1. NiPd, (001) surface slab, slab thickness ca. 9 Å, Miller indices {311} in the underlying cubic lattice, Pt substitution at the outermost Pd positions: DFT (PBEsol) density of states within about 0.2 eV of the Fermi level 1.510 states/eV per atom, spin polarisation near the Fermi level -60.58 %, largest spin moment on one atom 0.791 μB
2. Zn3AuCa in No. 63: r2SCAN-L density of states within about 0.2 eV of the Fermi level 0.432 states/eV per atom